First-principles data

## heteroepitaxial Si0.5Ge0.5 on Si(001) constrained to the substrate's in-plane lattice constant, Ge vacancy (charge -2; 4.9 Å into the Si0.5Ge0.5 from the interface; nearest its centre are Si at 1.2 Å, Si at 2.1 Å and Ge at 2.1 Å) in a stack
PBEsol on HSE06 geometries results
remark: atoms' shifts narrowly missed their lab check; one small model of the interface
defect-induced initial-state ΔE_B(Si 2p) for one atom at a distance of 1.2 Å from the defect center: 0.43 eV
defect-induced initial-state ΔE_B(Si 2p) for one atom at a distance of 2.1 Å from the defect center: -0.49 eV
defect-induced ΔE_B(Ge 2p) (initial state, one atom 2.1 Å from the defect center, lower of 2 distinct values there): -0.65 eV
initial-state ΔBE(Ge 2p) due to the defect (single atom, higher ΔBE of 2 site types 2.1 Å from defect center): -0.59 eV
mean defect-induced chemical shift of the germanium 2p binding energy (initial state, 2 atoms at 3.5 Å from the defect centre): -0.56 eV
defect-induced initial-state ΔE_B(Si 2p) for one atom at a distance of 3.5 Å from the defect center: -0.42 eV

## nitrided SiO2 layer on the basal faces of 4H-SiC, O vacancy (charge +1; spin moment 1 μB; 2.0 Å into the amorphous SiO2 from the interface at the Si face (0001) of 4H-SiC; nearest its centre are O at 1.6 Å, Si at 1.9 Å and C at 2.2 Å) in a stack
PBEsol on HSE06 geometries results
remark: atoms' shifts narrowly missed their lab check; one small model of the interface; atoms move off their sites; the carrier is trapped on other atoms nearby
defect-induced initial-state ΔE_B(Si 2p) for one atom at a distance of 2.9 Å from the defect center: 0.45 eV
defect-induced initial-state ΔE_B(O 1s) for one atom at a distance of 3.0 Å from the defect center: 0.83 eV
defect-induced initial-state ΔE_B(Si 2p) for one atom at a distance of 3.0 Å from the defect center: 0.89 eV
defect-induced initial-state ΔE_B(N 1s) for one atom at a distance of 3.2 Å from the defect center: -0.26 eV
defect-induced initial-state ΔE_B(O 1s) for one atom at a distance of 3.3 Å from the defect center: 0.29 eV
defect-induced initial-state ΔE_B(O 1s) for one atom at a distance of 3.4 Å from the defect center: 1.03 eV

## SiO2 on Si3N4, N dangling bond (backed by two Si) with Se in place of the N (charge 0; 5.6 Å into the amorphous Si3N4 from the interface; nearest its centre are Se at 0.0 Å, Si at 2.2 Å and Si at 2.2 Å) in a stack
PBEsol on HSE06 geometries results
remark: atoms' shifts narrowly missed their lab check; one small model of the interface
defect-induced ΔE_B(Si 2p) (initial state, one atom 2.2 Å from the defect center, lower of 2 distinct values there): -0.01 eV
initial-state ΔBE(Si 2p) due to the defect (single atom, higher ΔBE of 2 site types 2.2 Å from defect center): 0.28 eV
defect-induced initial-state ΔE_B(N 1s) for one atom at a distance of 2.6 Å from the defect center: -0.45 eV
defect-induced initial-state ΔE_B(N 1s) for one atom at a distance of 3.0 Å from the defect center: -0.05 eV
defect-induced initial-state ΔE_B(N 1s) for one atom at a distance of 3.1 Å from the defect center: 0.09 eV
defect-induced initial-state ΔE_B(Si 2p) for one atom at a distance of 3.1 Å from the defect center: 0.15 eV

## SiO2 on (001) silicon (model 3), regular Si-Si bond with added O (charge 0; 1.5 Å into the Si from the interface; nearest its centre are O at 0.4 Å, Si at 1.5 Å and Si at 1.5 Å) in a stack
PBEsol on HSE06 geometries results
remark: atoms' shifts narrowly missed their lab check; one small model of the interface
defect-induced ΔE_B(Si 2p) (initial state, one atom 1.5 Å from the defect center, lower of 2 distinct values there): 0.43 eV
initial-state ΔBE(Si 2p) due to the defect (single atom, higher ΔBE of 2 site types 1.5 Å from defect center): 0.57 eV
defect-induced initial-state ΔE_B(O 1s) for one atom at a distance of 2.3 Å from the defect center: 0.11 eV
defect-induced ΔE_B(O 1s) (initial state, one atom 2.4 Å from the defect center, lower of 2 distinct values there): -0.03 eV
initial-state ΔBE(O 1s) due to the defect (single atom, higher ΔBE of 2 site types 2.4 Å from defect center): 0.07 eV
defect-induced initial-state ΔE_B(Si 2p) for one atom at a distance of 3.2 Å from the defect center: -0.05 eV

## HfO2 layer on the (001) surface of silicon, O vacancy with added 2 H (charge 0; at the interface; nearest its centre are Si at 1.2 Å, H at 1.5 Å and O at 1.5 Å) in a stack
PBEsol on HSE06 geometries results
remark: atoms' shifts narrowly missed their lab check; one small model of the interface
defect-induced initial-state ΔE_B(Si 2p) for one atom at a distance of 1.2 Å from the defect center: -0.43 eV
defect-induced initial-state ΔE_B(O 1s) for one atom at a distance of 1.5 Å from the defect center: 0.17 eV
defect-induced initial-state ΔE_B(Si 2p) for one atom at a distance of 2.7 Å from the defect center: 0.04 eV
defect-induced initial-state ΔE_B(Si 2p) for one atom at a distance of 2.8 Å from the defect center: 0.06 eV
defect-induced initial-state ΔE_B(Si 2p) for one atom at a distance of 2.9 Å from the defect center: -0.44 eV
defect-induced initial-state ΔE_B(Hf 4f) for one atom at a distance of 3.1 Å from the defect center: -0.11 eV